According to HSE06@PBE, the (100) surface of Al$_{5}$P$_{3}$As$_{2}$ [#44] (7.9 Å film) has a theoretical band gap of 2.1 eV. At the TPSS level, the (100) surface of GeSiO$_{4}$ [#65] (12.3 Å film) shows a theoretical band gap of 3.2 eV. At the HSE06@PBE level, SiSn [#12] shows a theoretical band gap of 0.9 eV. At the rev-vdW-DF2 level, a sheet of MoReSe4 [Cm] (2 layers) shows a theoretical band gap of 0.0 eV. At the r2SCAN+rVV10 level, the (100) surface of PbSn4Se5 [I4/mmm] (6.3 Å film) shows a theoretical band gap of 0.0 eV. According to HSE06 hybrid DFT, CsGaTeS [#9] has a theoretical band gap of 3.1 eV. Measurements on LaIrSi3 (I4mm) find a band gap of 0 eV (a metal, no gap). According to r2SCAN meta-GGA, LaIrSi3 [I4mm] has a theoretical band gap of 0.0 eV. According to PBE0, Ga$_{3}$As$_{2}$N [#36] has a theoretical band gap of 2.3 eV.